{"compound": "amorphous InGaZnO4 quenched at 270 K/ps", "system": "In atom (neighbours O at 2.07, 2.13, 2.21, 2.29, 2.39 and 2.51 Å; nearest metal Ga at 3.08 Å; 4.06 Å from the defect) at an O vacancy (charge +1; the missing O was bonded to 2 In and 1 Ga; nearest metals Ga at 1.3 Å, In at 2.3 Å, In at 3.0 Å, Zn at 3.1 Å and Zn at 3.6 Å)", "method": "LAK on r2SCAN geometries", "remark": "not checked against measurements; a learned potential made the glass; it may ionize in a larger cell; the isotropic part lacks core polarization; this form is never the stable one in HSE06", "¹¹⁵In hyperfine tensor average (A_xx + A_yy + A_zz)/3 [MHz]": 194, "smallest-magnitude principal value of the ¹¹⁵In hyperfine tensor [MHz]": 191, "¹¹⁵In hyperfine coupling tensor principal component (intermediate in magnitude) [MHz]": 192, "¹¹⁵In hyperfine coupling tensor principal component (largest in magnitude) [MHz]": 198}